{"compound": "Br2 I1 Ru1", "space_group": "Amm2", "method": "r2SCAN+rVV10", "absorption of a small sphere in water (400 to 700 nm) [μm²/μm³]": 12, "absorption of a small sphere in water (700 to 1350 nm) [μm²/μm³]": 1.3}
{"compound": "cubic Laves phase GdFe2", "method": "DFT (r2SCAN)", "absorption of a small sphere in water (400 to 700 nm) [μm²/μm³]": 14, "absorption of a small sphere in water (700 to 1350 nm) [μm²/μm³]": 4.5}
{"compound": "Ag1 Al1 Ba2 Mg6", "space_group": "R-3m", "method": "DFT (r2SCAN)", "absorption of a small sphere in water (400 to 700 nm) [μm²/μm³]": 18, "absorption of a small sphere in water (700 to 1350 nm) [μm²/μm³]": 4.9}
{"compound": "Am1 O6 Sr2 V1", "space_group": "Fm-3m", "method": "DFT (r2SCAN)", "absorption of a small sphere in water (400 to 700 nm) [μm²/μm³]": 4.1, "absorption of a small sphere in water (700 to 1350 nm) [μm²/μm³]": 18}
{"compound": "Al1 Au1 In1", "space_group": "P4/nmm", "method": "DFT (r2SCAN)", "absorption of a small sphere in water (400 to 700 nm) [μm²/μm³]": 13, "absorption of a small sphere in water (700 to 1350 nm) [μm²/μm³]": 5.2}
{"compound": "Mg6 Ni1 Pd5", "space_group": "Cmmm", "method": "DFT (r2SCAN)", "absorption of a small sphere in water (400 to 700 nm) [μm²/μm³]": 26, "absorption of a small sphere in water (700 to 1350 nm) [μm²/μm³]": 4.4}
{"compound": "Ga1 Mg3 Sn2", "space_group": "Cmmm", "method": "DFT (r2SCAN)", "absorption of a small sphere in water (400 to 700 nm) [μm²/μm³]": 6.5, "absorption of a small sphere in water (700 to 1350 nm) [μm²/μm³]": 3.0}
{"compound": "cubic Laves phase MgZn2", "method": "DFT (r2SCAN)", "absorption of a small sphere in water (400 to 700 nm) [μm²/μm³]": 5.8, "absorption of a small sphere in water (700 to 1350 nm) [μm²/μm³]": 2.2}